Q: What does Boltzmann transport at a constant relaxation time (r2SCAN's bands fitted to HSE06's, with spin-orbit coupling) give for Sn$_3$Ge (Pmn2$_1$, #31) (temperature: 300, bands: hse06, doping: 18)?
A: The thermoelectric power from the band structure alone at an electron density of 10¹⁸ cm⁻³ and 300 K is -155 uV/K, the conductivity effective mass m$_c$* at an electron concentration of 10¹⁸ cm⁻³ and 300 K is 0.11 m_0, the n-type Fermi surface complexity factor N$_v$*K* (10¹⁸ cm⁻³, 300 K) is 9.4, the n-type PF_max (300 K, τ = 10 fs) is 14.1 μW/(cm K²), the maximum n-type power factor along the best axis at 300 K (τ = 10 fs) is 14.4 μW/(cm K²) and the best-to-worst-axis S²σ ratio at 300 K, at the electron concentration that maximises the best-axis S²σ is 1.0.

Q: What does Boltzmann transport at a constant relaxation time (r2SCAN's bands fitted to HSE06's, with spin-orbit coupling) give for Ag$_3$Sn$_2$Ge$_3$P$_6$ (I$\bar{4}$3m, #217) (temperature: 300, bands: hse06, doping: 18)?
A: The thermoelectric power from the band structure alone at an electron density of 10¹⁸ cm⁻³ and 300 K is -452 uV/K, the conductivity effective mass m$_c$* at an electron concentration of 10¹⁸ cm⁻³ and 300 K is 0.24 m_0, the n-type Fermi surface complexity factor N$_v$*K* (10¹⁸ cm⁻³, 300 K) is 5.2, the n-type PF_max (300 K, τ = 10 fs) is 10.4 μW/(cm K²), the maximum n-type power factor along the best axis at 300 K (τ = 10 fs) is 10.4 μW/(cm K²) and the best-to-worst-axis S²σ ratio at 300 K, at the electron concentration that maximises the best-axis S²σ is 1.0.